Computed values

TiSiC2 in P-4m2, +1% uniaxial strain along [001] / PBEsol+DMFT / maximum PM-phase persistent d-shell moment: 0.000 μB / instantaneous d-shell moment (maximum over sites): 1.461 μB
YCu$_3$P in I4mm, tetragonal / mBEEF / enthalpy of formation: -0.57 eV atom⁻¹